Computed values

tetragonal P4mm PbTiO3 (001) grown on a SrO-terminated SrRuO3(001) bottom electrode and capped with an Au(001) top electrode, in short circuit, 17 cation planes thick, ending in TiO2, cubic perovskite SrRuO3 and fcc Au strained to fit the film, abrupt single-domain model, polarized away from the top interface, planes counted from the interface that the polarization points away from by r²SCAN+rVV10 (remark: not checked against measurements; the top electrode is strained by up to 5.7%) => plane-resolved DOS at E = EF in cation plane no. 13 0.045 per eV per cation, plane-resolved DOS at E = EF in cation plane no. 14 0.0020 per eV per cation, plane-resolved DOS at E = EF in cation plane no. 15 0.27 per eV per cation, plane-resolved DOS at E = EF in cation plane no. 16 0.0038 per eV per cation, plane-resolved DOS at E = EF in cation plane no. 17 0.19 per eV per cation
Si vacancy with added 2 H near the interface of nitrided SiO2 on 4H-SiC(11-20), 2.2 Å into the 4H-SiC from interface 1 by HSE06 (remark: one site in one model; this method missed its lab check) => Et − Ev (-1/-2), 4H-SiC 2.25 eV
water-solvated [LaF2(OH)(H2O)5] complex, distorted square antiprismatic, singlet by B3LYP-D4/C-PCM with no outer waters => harmonic wavenumber of the highest-frequency mode 3840 cm⁻¹
6-fold site of α-AlF3(01-12), ligand transfer F* + Ga(CH3)3 → CH3* + GaF(CH3)2, which hands CH3 to a top Al atom (originally bonded to 6 F), 1.92 nm² cell by ωB97M-V//r²SCAN+rVV10 (remark: not checked against measurements) => adsorption energy before reaction (negative if bound) -1.39 eV, reaction energy from the separated reactants to the separated products 0.73 eV, energy of the adsorbed products relative to the separated reactants, before desorption -1.55 eV, reaction energy of the product desorption step 2.29 eV